First-principles data

Mn occupying Ru sites at a symmetric tilt boundary in CsCl-type RuAl (Σ = 5, boundary plane (210), tilt axis [001]), solute coverage of 0.84 nm⁻² | r2SCAN meta-GGA (remark: not checked against measurements) | segregation energy at the most favourable site relative to the corresponding bulk RuAl site, negative if bound -0.62 eV